Within r2SCAN, the MgNi(10-10) surface [P63/mmc] (12.9 Å film) is found to have a density of states within about 0.2 eV of the Fermi level of 0.605 states/eV per atom. the Ag2Al(010) surface [P21/m] (10.4 Å film) was studied in HSE06 (remark: doubtful: it includes the strain energy of another functional's geometry), where its surface energy equals 0.98 J/m2.